[rVV10+SOC] Li2UBr6 [P-31c], sheet, 1 layer (remark: not the ground state): largest local spin magnetic moment μ_spin = 1.849 μB, maximum absolute local orbital moment = 1.576 μB
[r²SCAN+rVV10] Mg2Y3Sc [P4/mmm, tetragonal], Sc_Mg×, 54-atom simulation cell: density of states N(E) averaged over approximately E_F ± 0.4 eV = 1.252 states/eV per atom
[HSE12s] In2HgTe2 [P-1, triclinic], Pb_In (next to 2 Hg and 4 Te), substitution level 1/12: density of states N(E) averaged over approximately E_F ± 0.4 eV = 0.305 states/eV per atom
[MS-PBEl] Hf3PdNi2Al3 [P-62m], Co substituting for Ni, 25% Co: density of states N(E) averaged over approximately E_F ± 0.4 eV = 0.446 states/eV per atom
[SevenNet-0 (machine-learned potential)] bcc tantalum, Y_Ta, substitution level 1/32: substitutional energy = 1.76 eV
[r2SCAN] Ti8AlS9 [Cc, monoclinic], intermediate pair: minimum distance between the two aluminum atoms = 4.593 Å
[HSE06] lanthanum yttrium sulfide (LaYS3) [P2_1/m, monoclinic], (100) face, thickness t = 15.6 Å: ⟨d_NN⟩ = 2.716 Å, film thickness (nucleus to nucleus) = 14.08 Å, closest atom–atom distance = 2.576 Å
[LDA] NbPtS4 [P-3m1, trigonal], Br_S (next to 3 Nb), substitution level 1/16: density of states N(E) averaged over approximately E_F ± 0.4 eV = 0.343 states/eV per atom
[r²SCAN+D3(BJ)] ordered In0.25Al0.625Ga0.125Te0.25Se0.25S0.5 [Cm, monoclinic]: direction-averaged hole mass m_h (harmonic mean) = 0.358 m0, mixing energy relative to In2Al5GaTe4S4 and In2Al5GaSe4S4 in the Cm structure = 0.055 meV per atom
[PBEsol] IrIn2O6(001) [Pnnm, orthorhombic], thickness t = 13.1 Å: electron work function = 4.90 eV
[r²SCAN+SOC] Nb3Zn [Pm-3n, cubic], C_i×, 32-atom simulation cell: density of states N(E) averaged over approximately E_F ± 0.4 eV = 0.986 states/eV per atom
[PBEsol] CsFeGaF6(11-20) [P312, trigonal], thickness t = 8.1 Å: E_vac − E_VBM = 3.97 eV
[r2SCAN] Zr6IrBi2 [P-62m]: volume per atom = 22.6 A^3/atom
[PBEsol] Ba6RhSb2 [P31m], neutral Sb interstitial, 27-atom cell: density of states N(E) averaged over approximately E_F ± 0.4 eV = 0.713 states/eV per atom
[HISS] Fe3Al [I4/mmm], (100) surface, 8.0 Å film (remark: doubtful: it includes the strain energy of another functional's geometry): surface energy σ = 1.66 J/m^2
[PBEsol] Ta3Se4(0001) [P6_3/m, hexagonal], thickness t = 8.5 Å: density of states N(E) averaged over approximately E_F ± 0.2 eV = 0.786 states/eV per atom
[rVV10] Mg2MnI6 [P-31m, trigonal], freestanding sheet, 1L nanosheet: net spin moment = 0.56 μ_B/atom
[MGGAC] Hf2MoIn(110) [P4/mmm, tetragonal], thickness t = 4.8 Å: electron work function = 4.63 eV
[HSE06] Co4Al3Ge [Pmmm, orthorhombic]: density of states N(E) averaged over approximately E_F ± 0.4 eV = 0.279 states/eV per atom, spin polarization P close to the Fermi level = 5.11 %, largest local spin magnetic moment μ_spin = 0.904 μB
[TM] Ba3O [Cmme], (110) surface, 6.0 Å film: electron work function = 2.21 eV
[SevenNet-0 (machine-learned potential)] FeCo3Ni12 [Amm2, orthorhombic]: bulk modulus B_0 = 206 GPa
[EV93] Pt2Zn4AlSi [P-6m2, hexagonal]: calculated bandgap = 0.00 eV
[HSE06] Sr3Al2Sn2(100) [Immm, orthorhombic], thickness t = 11.1 Å (remark: doubtful: it includes the strain energy of another functional's geometry): surface energy σ = 0.91 J/m^2
[HSE03] CoNiSi(110) [Pnma, orthorhombic], thickness t = 5.9 Å: electron work function = 4.61 eV
[HSE06] BaCaIrGa(11-20) [R3m, rhombohedral], thickness t = 4.3 Å: electron work function = 2.49 eV
[PBEsol] Pt2NiCuAl4 [P4mm, tetragonal]: volume per atom = 13.3 A^3/atom
[SevenNet-0 (machine-learned potential)] Sr4Zn4Bi3AsF4 [I4mm, tetragonal]: bulk modulus B_0 = 46 GPa
[PBEsol] RbAlC2O6 [R-3], Co substituting for Al, 1 in 4: substitutional energy = 6.38 eV
[HSE06] HfSnGe2O8(100) [Imm2, orthorhombic], thickness t = 9.8 Å: calculated bandgap = 2.73 eV
[PBEsol] Nb6MoRu [I4/mmm, tetragonal]: bulk modulus B_0 = 215 GPa
[HSE06] Y2AgSe [Cmcm], (001) surface, 8.3 Å film (remark: doubtful: it includes the strain energy of another functional's geometry): surface energy σ = 1.01 J/m^2
[r2SCAN] La3CdAlS7 [P6_3, hexagonal], S_i×, 24-atom host supercell, chemical potentials taken from the elemental phases: formation energy = 1.36 eV